DFT results

Formula; Space group; System; Functional; Remark; CBM depth below vacuum [eV]; measured
SnPt3S8; P-3m1; sheet, 2 layers; HSE06; -; 4.71; -
NaZnSb; -; (100) film, about 9 Å thick, with Mg for the outermost Zn; PBEsol; -; 3.20; -
tetragonal ZnSnSb2 (zinc tin antimonide); I-42d; (110) slab, 8.8 Å thick film; PBE; -; 4.39; -
trigonal ordered SnSe0.5S1.5; P-3m1; atomically thin sheet, layer count 1; vdW-DF-cx; -; 5.26; -
Li3Bi; P63/mmc; (0001) surface, 8.5 Å film; PBE+D3(BJ); -; 2.16; -
orthorhombic Al2 As1 B1 P2; Imm2; (100) slab, 5.5 Å thick film; PBE+D3(BJ); -; 5.12; -
CdO; F-43m; (110) surface, 9.0 Å film; r2SCAN; -; 5.04; -
InSc2N3; Immm; (010) surface, 4.5 Å film; LDA; -; 3.07; -
orthorhombic ordered Hf0.25Zr0.75O2; Immm; (001) slab, 6.9 Å thick film; r2SCAN; -; 3.41; -
YAgF4; R-3m; (11-20) surface, 7.9 Å film; LDA; -; 3.74; -
monoclinic ordered SnS0.5Se1.5; Cm; atomically thin sheet, 3-layer stack; r²SCAN+D3(BJ); doubtful; 5.17; -
InGaAl2N4; I-4; (100) surface, 4.6 Å film; PBE; -; 4.09; -
InVC2; P63mc; (10-10) surface, 5.9 Å film; optB88-vdW; -; 4.68; -
tetragonal Al1 Ga1 N3 Sc1; I4mm; (110) slab, 4.3 Å thick film; vdW-DF; -; 2.74; -
InAs; -; (110) film, about 9 Å thick, with Sb for the outermost As; PBE; -; 3.80; -
rock-salt barium sulfide; -; (110) slab, 20.2 Å thick film; HSE06; -; 1.87; BaS (cubic, Fm-3m): electron affinity 0.84 eV (800 K)